First-principles data

compound & symmetry & case & measured & method & calculated Eg [eV] \\
\hline
Ba₂SrPbSe₄ & P2/m & (001)-plane biaxial strain: +0.75% & - & LDA (VWN) & 2.10 \\
TaNbMo2C3 & R3m & - & - & r²SCAN+SOC & 0.00 \\
Ti₃RuAg₄ & P4/mmm & - & - & r²SCAN+D3(BJ)-ATM & 0.00 \\
NiAu₅ & Cmmm & - & - & HSE06 & 0.00 \\
stannic sulfide & Pbca & same cell size and shape as ZrS₂ & unstrained SnS2 (CdI2 type, P-3m1): band gap 2.21 eV (indirect, optical absorption) & HSE06 & 0.69 \\
RbKAu₂S₂ & Amm2 & - & - & LDA & 1.79 \\
VMoNbS₆ & Cm & - & - & PBEsol+DMFT & 0.00 \\
YAl2CNO & R-3m & - & - & GW (G0W0@r²SCAN) & 1.09 \\
Be₂Zn₃CdSe₂Te₄ & C2 & +2% axial strain along [100] at fixed cross-section & - & LDA & 1.06 \\
ZrSnS₂Te₂ & P3m1 & ε_[11-20] = +1.5%, uniaxial & - & HISS & 0.00 \\
CsIn₄Cl₅ & I4/m & - & - & HISS+SOC & 3.04 \\
Na₂Mg₂SbAs & P4mm & 1:1 superlattice & - & CAM-B3LYP & 3.97 \\